First-principles data

| Compound | Symmetry | Case | Theory | Result |
|---|---|---|---|---|
| tetragonal Ni4P2Zr(0 0 1) surface | P42/mnm, #136 | film thickness 5.3 Å | GGA-PBEsol | density of states within about 0.2 eV of the Fermi level 0.827 states/eV per atom |
| trigonal Br6Ca2Pb(10-11) surface | P-31m, #162 | film thickness 9.0 Å | HSE06 | surface energy 0.2 J/m² |
| hexagonal AgC3Ti4 | P63/mmc, #194 | - | MGGAC | density of states within about 0.4 eV of the Fermi level 0.422 states/eV per atom |
| orthorhombic BaIn6Mg2Sr | C222, #21 | - | r2SCAN+D3(BJ) | density of states within about 0.4 eV of the Fermi level 0.269 states/eV per atom; energy of mixing from SrMgIn3 and BaMgIn3 in the I-4m2 structure 2.683 meV/atom |